compound, system, method, result
gas-phase protolysis of the rhodium precursor Rh(acac)(cod) by H2O2 to give Rh(OOH)(cod) + Hacac (enol), "Hacac: acetylacetone (enol), acac: acetylacetonate, cod: 1,5-cyclooctadiene", ωB97X-D3(BJ), Rh-O distance (new bond in the first product) 1.95 Å; Rh-O Mayer bond order (new bond in the first product) 0.82; Hirshfeld charge on the Rh in the first product 0.34 e; H-O distance (new bond in the second product) 1.01 Å; H-O Mayer bond order (new bond in the second product) 0.86
the gas-phase protolysis Rh(acac)(cod) + CH3CH(CH3)OH → Rh(CH3CH(CH3)O)(cod) + Hacac, "Hacac: acetylacetone (enol), acac: acetylacetonate, cod: 1,5-cyclooctadiene", ωB97X-D3(BJ), Rh-O distance (reacting bond in the first reactant) 2.05 Å; Rh-O Mayer bond order (reacting bond in the first reactant) 0.70; Hirshfeld charge on the Rh in the first reactant 0.34 e; H-O distance (reacting bond in the second reactant) 0.96 Å; H-O Mayer bond order (reacting bond in the second reactant) 0.98